{"compound": "Y2ZrAl6", "space_group": "P6/mmm", "method": "PBEsol+SOC", "density of states within about 0.2 eV of the Fermi level [states/eV per atom]": 0.329}